Within r²SCAN+rVV10, antiperovskite Sc3InB (space group Pm-3m) is found to have a D_calc of 4.25 g/cc, an E_compound − E_competing phases of 89 meV/atom, a cohesive energy Ec of 4.81 eV atom⁻¹ and a total DOS at the Fermi energy of 0.83 per eV per atom. Within r²SCAN, As1 Nb8 Se1 (space group P4/nmm) is found to have a D_calc of 8.05 g/cc, an E_compound − E_competing phases of 71 meV/atom, a cohesive energy Ec of 6.00 eV atom⁻¹ and a total DOS at the Fermi energy of 0.82 per eV per atom. Within GGA-PBE, Ag1 Pt1 Sr2 (space group Amm2) is found to have a D_calc of 6.82 g/cc, an E_compound − E_competing phases of 10 meV/atom, a cohesive energy Ec of 3.40 eV atom⁻¹ and a total DOS at the Fermi energy of 0.44 per eV per atom. Within GGA-PBE, In1 Th3 (space group Pm3̄n) is found to have a D_calc of 10.63 g/cc, a cohesive energy Ec of 5.32 eV atom⁻¹ and a total DOS at the Fermi energy of 1.29 per eV per atom. Measurements on SrRh2 (Fd-3m) find a density of 8.605 g/cm³ (Cu2Mg type (C15)). Within GGA-PBE, SrRh2 (space group Fd-3m) is found to have a D_calc of 8.37 g/cc, an E_compound − E_competing phases of -153 meV/atom, a cohesive energy Ec of 4.59 eV atom⁻¹ and a total DOS at the Fermi energy of 1.44 per eV per atom. As4 Mg1 Sc2 Zr1 (space group R3m) was studied in r²SCAN, where its D_calc equals 5.06 g/cc, its E_compound − E_competing phases equals 40 meV/atom, its cohesive energy Ec equals 4.64 eV atom⁻¹ and its total DOS at the Fermi energy equals 0.19 per eV per atom. Within GGA-PBE, La3 N4 Th1 (space group R3̄m) is found to have a D_calc of 7.96 g/cc, an E_compound − E_competing phases of -4 meV/atom, a cohesive energy Ec of 6.41 eV atom⁻¹ and a total DOS at the Fermi energy of 0.21 per eV per atom. Within r²SCAN+rVV10, hafnium oxysulfide (space group P2₁3) is found to have a D_calc of 8.29 g/cc, an E_compound − E_competing phases of -19 meV/atom and a cohesive energy Ec of 7.06 eV atom⁻¹. Within r²SCAN+rVV10, silver tetrathiotungstate (space group I4̄2m) is found to have a D_calc of 5.23 g/cc, an E_compound − E_competing phases of 106 meV/atom and a cohesive energy Ec of 4.21 eV atom⁻¹. In experiments on MoTe2 (P21/m), the density is 7.67 g/cm³ (β, monoclinic). In experiments on MoTe2 (P63/mmc), the cohesive energy is 4.05 eV per atom (heats of formation). β-molybdenum(IV) telluride was studied in r²SCAN+rVV10, where its D_calc equals 7.46 g/cc, its E_compound − E_competing phases equals 15 meV/atom, its cohesive energy Ec equals 3.96 eV atom⁻¹ and its total DOS at the Fermi energy equals 0.21 per eV per atom. Ga1 Ir1 La1 Sn2 (space group P4/nmm) was studied in BEEF-vdW, where its D_calc equals 8.71 g/cc and its total DOS at the Fermi energy equals 0.43 per eV per atom. Within r²SCAN+rVV10, Sr3V2O8 (space group R-3m) is found to have a D_calc of 4.54 g/cc, an E_compound − E_competing phases of -109 meV/atom and a cohesive energy Ec of 6.14 eV atom⁻¹.